formula, system, theory, remark, result
hydrogen-passivated silicon (001) 2×1 surface with one buried C atom just under the reaction site, "reaction Si3H8(g) + H* → SiH3* + Si2H6(g) (exchange with a surface group; the molecule's Si atom gives one of its own H atoms to the leaving group, and takes the surface's) at a surface Si atom, slab model with a 2.36 nm² lateral cell", RPBE//r2SCAN+rVV10, not checked against measurements; a lower path may exist; the saddle covers only part of the step, "activation barrier (from the adsorbed state) 1.44 eV; transition-state energy (relative to the separated reactants) 1.89 eV; reverse barrier (from the adsorbed products) 1.62 eV; overall barrier (largest rise from any state to a later one, desorption included) 1.89 eV"
"amorphous Si₂N₂O (1.7 NH₂/nm², 3.4 OH/nm², 3.4 NH/nm²)", "reaction N-H* + Si2H6 → N-SiH2(SiH3)* + H2, 1.18 nm² of surface per supercell", r2SCAN+rVV10, this method missed its lab check on barriers; its edge-sharing tetrahedra may be unusually reactive; one patch of a glass that a learned potential made; the slab has a lower form, activation barrier (from the adsorbed state) 1.57 eV; transition-state energy (relative to the separated reactants) 1.10 eV
dimerized Si(100)-(2×1) surface saturated with one H atom per dimer atom, "reaction Si-H* + aniline → Si-NHPh* + H2, 1.18 nm² of surface per supercell", r2SCAN+rVV10, this method missed its lab check on barriers; a lower path may exist, activation barrier (from the adsorbed state) 1.75 eV; transition-state energy (relative to the separated reactants) 1.37 eV
NiAl(110) at a terrace F density of 1.1 per nm², "etch step *AlF2 + *F → AlF3(g) (the Al is an adatom, and takes F from the terrace), periodic surface cell, 0.92 nm² in area", RPBE//r2SCAN+rVV10, not checked against measurements; another form of the site takes a further ligand with no barrier, "activation barrier 0.04 eV; reverse barrier (from the adsorbed products) 0.22 eV; overall barrier (largest rise from any state to a later one, desorption included) 0.66 eV"
otherwise clean Ge(001)-(2×1) surface, "reaction GeH2* → Ge* + H2(g) (elimination from an adsorbed fragment; the group's H leaves with one of its own H atoms) bridging the two atoms of one dimer (Ge and Ge), slab model with a 2.56 nm² lateral cell", RPBE//r2SCAN+rVV10, not checked against measurements; the surface rearranged as it relaxed, activation barrier 0.95 eV; reverse barrier (from the adsorbed products) 0.74 eV
"hydroxylated monoclinic ZrO2(-111), with 4.5 bridging OH per nm²", "reaction Hf(MeCp)2Me(OMe) → Hf(MeCp)2(OMe)* + Me* (Hf(MeCp)2Me(OMe) = methoxo(methyl)bis(methylcyclopentadienyl)hafnium), 1.33 nm² cell", rev-vdW-DF2//r2SCAN+rVV10, r2SCAN+rVV10 missed its lab check on barriers; includes a rearrangement of the surface, activation barrier (from the adsorbed state) 1.03 eV
InF₃ surface with (011̄2) orientation, "ligand transfer F* + Si(CH3)4 → CH3* + SiF(CH3)3, which hands CH3 to a top In atom (originally bonded to 6 F), periodic surface cell, 1.17 nm² in area", RPBE//r2SCAN+rVV10, r2SCAN+rVV10 missed its lab check on barriers; a lower path may exist, "activation barrier (from the adsorbed state) 1.03 eV; transition-state energy (relative to the separated reactants) 1.32 eV; reverse barrier (from the adsorbed products) 1.53 eV; overall barrier (largest rise from any state to a later one, desorption included) 1.32 eV"
hydroxylated monoclinic HfO₂(1̄11) with 2.3 terminal and 2.3 bridging OH/nm², "reaction O-Hf(NEtMe)3* + H2O → O-Hf(NEtMe)2(OH)* + HNEtMe (co-reactant's ligand exchange; following O-H* + Hf(NEtMe)4 → O-Hf(NEtMe)3* + HNEtMe; the grafted Hf is bonded to two O of the surface), slab model with a 1.31 nm² lateral cell", RPBE//r2SCAN+rVV10, r2SCAN+rVV10 missed its lab check on barriers; a higher saddle may lie on the way; the barrier may be largely the molecule's release from another site, activation barrier (from the adsorbed state) 1.12 eV; transition-state energy (relative to the separated reactants) 0.61 eV; reverse barrier (from the adsorbed products) 0.76 eV
(2×2) N-adatom reconstruction of GaN(0001) (otherwise H-covered), "reaction Cl* + H* → HCl(g) (recombinative desorption) at an adatom and the nearest rest atom (N-H and Ga-Cl), slab model with a 1.05 nm² lateral cell", HSE06-D3(BJ)//r2SCAN+rVV10, r2SCAN+rVV10 missed its lab check on barriers; no saddle was found, activation barrier 4.67 eV
"H-covered Si(001)-(2×1) with rebonded SB step edges, apart from the reacting sites", "reaction AsH3(g) → AsH2* + H* (dissociative adsorption; AsH2 goes to the Si atom and H to the Ge atom) at two neighbouring rebonded atoms at a step's foot (bare Si and bare Ge), slab model with a 4.73 nm² lateral cell", RPBE//r2SCAN+rVV10, r2SCAN+rVV10 missed its lab check on barriers, activation barrier (from the adsorbed state) 0.11 eV; transition-state energy (relative to the separated reactants) -0.44 eV; reverse barrier 1.47 eV
β-Si3N4(0001) with 6.0 NH2 and 6.0 NH per nm², "reaction N-H* + SiH2(NEt2)2 → N-SiH(NEt2)2* + H2 (first ligand exchange), 1.50 nm² cell", r2SCAN+rVV10, this method missed its lab check on barriers, "activation barrier (from the adsorbed state) 1.42 eV; transition-state energy (relative to the separated reactants) 0.70 eV; reverse barrier (from the adsorbed products) 1.72 eV; overall barrier (largest rise from any state to a later one, desorption included) 1.42 eV"
amorphous Al₂O₃ with 7.2 F/nm², "ligand transfer F* + Sn(acac)2 → acac* + SnF(acac), which hands acac to a top Al atom (originally bonded to 2 O and 2 F), periodic surface cell, 1.11 nm² in area", r2SCAN+rVV10, "this method missed its lab check on barriers; a higher saddle may lie on the way; one patch of a glass that a learned potential made; the surface is metastable, as it has a lower form", "activation barrier (from the adsorbed state) 0.74 eV; transition-state energy (relative to the separated reactants) -1.41 eV; reverse barrier (from the adsorbed products) 0.93 eV; overall barrier (largest rise from any state to a later one, desorption included) 1.59 eV"
clean (110) surface of tungsten, "reaction HfCp(NMe2)3 → C11H22HfN3* + H* (by C-H scission; HfCp(NMe2)3 = (cyclopentadienyl)tris(dimethylamido)hafnium) at a full inhibitor layer of ethanol (bound by EtOH → C2H5O* + ½ H2; 6.7 per nm²), less one molecule per cell,, 1.48 nm² of surface per supercell", optB88-vdW//r2SCAN+rVV10, "not checked against measurements; its electronic state is in doubt; the inhibitors move aside, over an unknown barrier; the reference layer relaxed to a lower form", activation barrier (from the adsorbed state) 2.52 eV
a-SiO₂ with 4.1 F atoms/nm², "etch step (*O)SiF3 + CF2(g) → SiF3-CF2-*O (CF2 inserting into the Si-O back bond; once the site has reacted with 1 HF), at a site with one Si that starts bonded to F at 1.56, F at 1.57, F at 1.57 and O at 1.61 Å, whose 1.61 Å bond breaks, 1.45 nm² cell", HSE06-D3(BJ)//r2SCAN+rVV10 with a ωB97M-V cluster correction, "r2SCAN+rVV10 missed its lab check on barriers; one patch of a glass that a learned potential made; one site of one small amorphous model; the surface is metastable, as it has a lower form", activation barrier (from the adsorbed state) 0.81 eV; transition-state energy (relative to the separated reactants) 0.62 eV; reverse barrier 1.36 eV; overall barrier (largest rise from any state to a later one) 0.81 eV
clean (111) surface of copper, "reaction Hf(OiPr)4 → Hf(OiPr)3* + OiPr* (Hf(OiPr)4 = tetraisopropoxohafnium), 1.48 nm² of surface per supercell", RPBE//r2SCAN+rVV10, r2SCAN+rVV10 missed its lab check on barriers, activation barrier (from the adsorbed state) 0.85 eV; transition-state energy (relative to the separated reactants) 2.05 eV
amorphous Ta₂O₅ network, "reaction Ta-O + HF → Ta-F + H-O of one molecule with one Ta-O bond, at the bond with the most stable TS found", rev-vdW-DF2 on r2SCAN+rVV10 geometries, "barely checked against measurements; a learned potential made the glass; probably about 0.2 eV too low, to judge by coupled cluster on molecules; the search is unsure in glasses with a metal; the molecule may have easier ways to react; the attacked bond doesn't fully break; includes the molecule's move from another atom, where it may react more easily", activation barrier (from the molecule's lowest state beside the bond) 0.04 eV
amorphous SiOₓ with x = 1.5 (modelled as Si44O66), "reaction Si-Si + NH3 → Si-NH2 + H-Si of one molecule with one Si-Si bond, at one 2.34 Å bond picked as typical, with the attacked Si bonded to 2 O and 2 Si, and the leaving Si to 4 Si at angles of 96°, 97° and 104° to the bond", r2SCAN+rVV10, "barely checked against measurements; the glass is a bond-switching model; other bonds change too; probably about 0.2 eV too low, to judge by coupled cluster on molecules; the highest of 2 saddles; includes the molecule's move from another atom, where it may react more easily", activation barrier (from the molecule's lowest state beside the bond) 3.20 eV
fluorinated silicate glass (SiOF) containing 7 at.% F (Si₃₆F₈O₆₈ cell), "reaction Si-F + NH3 → Si-NH2 + HF of one molecule with one Si-F bond, at the bond with the most stable TS found", r2SCAN+rVV10, "barely checked against measurements; the glass is a bond-switching model; probably about 0.2 eV too low, to judge by coupled cluster on molecules", activation barrier (from the molecule's lowest state beside the bond) 0.68 eV
clean TiN(100), "reaction [C4H9S]* + Ru(dmbd)(CO)3 → [C4H9S]Ru(dmbd)(CO)2* + CO (Ru(dmbd)(CO)3 = tricarbonyl(2,3-dimethylbutadiene)ruthenium) at a full inhibitor layer of butanethiol (bound by BuSH → C4H9S* + ½ H2; 5.6 per nm²), less one molecule per cell,, 1.78 nm² of surface per supercell", rev-vdW-DF2//r2SCAN+rVV10, "not checked against measurements; from a constrained structure, not a true saddle; its electronic state is in doubt; the reference layer relaxed to a lower form", activation barrier (from the adsorbed state) 3.01 eV
OH-terminated a-MoO₃ (4.1 OH/nm²) as a model for molybdenum native oxide, "reaction O-H* + RuO4 → O* and (RuO4·H)*, 1.46 nm² of surface per supercell", ωB97M-V//r2SCAN+rVV10, r2SCAN+rVV10 missed its lab check on barriers; a lower path may exist; one patch of a glass that a learned potential made, activation barrier (from the adsorbed state) 1.25 eV; transition-state energy (relative to the separated reactants) 0.72 eV
"AlN(10-10), with one NH2 on each top Al and one H on each top N", "reaction N-AlMe(OiPr)* + N → N-AlMe(OCMe2)* + NH (hydrogen abstraction by a radical; following N-H* + AlMe2(OiPr) → N-AlMe(OiPr)* + CH4; the grafted Al is bonded to one N and one NH2 of the surface), 0.93 nm² cell", rev-vdW-DF2//r2SCAN+rVV10, not checked against measurements, "activation barrier (from the adsorbed state) 0.28 eV; transition-state energy (relative to the separated reactants) 0.14 eV; reverse barrier (from the adsorbed products) 0.11 eV; overall barrier (largest rise from any state to a later one, desorption included) 0.45 eV"
hydrogenated amorphous silicon carbonitride (SiCN:H) with 39% H (modelled as Si36N22C28H54), "reaction Si-N + HBr → Si-Br + H-N of one molecule with one Si-N bond, mean over 3 typical bonds", r2SCAN+rVV10, "barely checked against measurements; the glass is a bond-switching model; probably about 0.2 eV too low, to judge by coupled cluster on molecules; many such bonds gave no path; at some sites the molecule is no longer intact at the start", activation barrier (from the molecule's lowest state beside the bond) 0.79 eV
clean (0001) surface of ruthenium, "reaction Si(nPr)(OMe)3 → C6H15O3Si* + H* (by C-H scission; Si(nPr)(OMe)3 = trimethoxy(propyl)silane), 1.01 nm² of surface per supercell", rev-vdW-DF2//r2SCAN+rVV10, r2SCAN+rVV10 missed its lab check on barriers, activation barrier (from the adsorbed state) 0.50 eV; transition-state energy (relative to the separated reactants) -0.93 eV
"fluorinated beta-Ga₂O₃(010), 11.6 F/nm²", "ligand transfer F* + CCl4 → Cl* + CFCl3, which hands Cl to a top Ga atom (originally bonded to 3 F and 2 O), periodic surface cell, 1.37 nm² in area", ωB97M-V//r2SCAN+rVV10, "r2SCAN+rVV10 missed its lab check on barriers; the saddle may be that of another motion; the surface is metastable, as it has a lower form", activation barrier (from the adsorbed state) 0.62 eV; transition-state energy (relative to the separated reactants) 0.01 eV; reverse barrier (from the adsorbed products) 0.55 eV